Computed values

compound & symmetry & case & expt. & theory & result \\
\hline
Pd$_2$Mg$_3$Ca$_2$ & C2/m & -1% biaxial strain in the (001) plane & - & r2SCAN meta-GGA & lattice parameter along the a axis 10.48 Å; b lattice parameter 4.250 Å; unit-cell edge length c 7.728 Å; calculated density 3.848 g cm⁻³; average nearest-neighbor distance 2.817 Å; shortest center-to-vertex distance in the Ca coordination polyhedron 3.003 Å \\
PdSe & P42/mmc & at 3 GPa & PdSe (P42/m) at ambient pressure: density = 7.8 g/cm³ & DFT (PBEsol) & lattice parameter along the a axis 3.581 Å; unit-cell edge length c 6.443 Å; calculated density 7.454 g cm⁻³; average nearest-neighbor distance 2.408 Å; shortest center-to-vertex distance in the Pd coordination polyhedron 2.408 Å; longest Pd bond length in the first coordination shell 2.408 Å \\
ScLaPt2Al2 & P-3m1 & at 8 GPa & - & r2SCAN meta-GGA & lattice parameter along the a axis 4.396 Å; unit-cell edge length c 6.769 Å; calculated density 9.204 g cm⁻³; average nearest-neighbor distance 2.706 Å; shortest center-to-vertex distance in the La coordination polyhedron 3.226 Å; longest La bond length in the first coordination shell 3.384 Å \\
NiIrLa & P$\bar{6}$m2 & - & - & r2SCAN meta-GGA & lattice parameter along the a axis 4.148 Å; unit-cell edge length c 4.113 Å; calculated density 10.56 g cm⁻³; average nearest-neighbor distance 2.649 Å \\